Simulation summary

NTi$_3$ [P6$_3$22, No. 182]; GGA-PBEsol (remark: doubtful: the average over energy may be far from the value at the Fermi level itself, and can even change the other way); density of states within about 0.2 eV of the Fermi energy: 0.588 states/eV per atom
AlFe$_2$Ti [P4/mmm, No. 123], (100) plane strained biaxially by -0.75%; WC; density of states within about 0.2 eV of the Fermi energy: 1.246 states/eV per atom; mean magnitude of the group velocity on the Fermi surface: 1.931 10⁵ m/s; spin polarisation near the Fermi level: -12.64 %; maximum atom-resolved spin moment: 0.092 μB